DFT results

| Formula | Case | Functional | Remark | Result |
|---|---|---|---|---|
| free-standing α-PbO2-type (Pbcn) GeO2(110) slab with 4 cation layers | indices for (a, b, c) = (4.3, 5.3, 4.8) Å, 2 H2O(ads) per 33 Å² on each side | r2SCAN+rVV10 | not checked against measurements; sensitive to the arrangement of H; the k-mesh can miss a band edge | ionisation potential averaged over the two faces 7.90 eV; electron affinity χ (two-surface average) 4.55 eV; theoretical bandgap (counting any surface states) 3.35 eV |
| amorphous Ga-Zn-O with Ga:Zn = 1:5 | Zn atom (bonded to 3 O and 1 H; to 4 O without the defect; 1.85 Å from the defect) at an O vacancy holding one H (charge +1; as H on metal; the missing O was bonded to 4 Zn; nearest metals Zn at 1.6 Å, Zn at 2.0 Å, Zn at 2.1 Å, Zn at 2.9 Å and Zn at 3.5 Å) | DFT (r2SCAN) | such values missed their lab check; a learned potential made the glass | ⁶⁷Zn C_Q 17.6 MHz; quadrupolar asymmetry parameter ηQ 0.53 |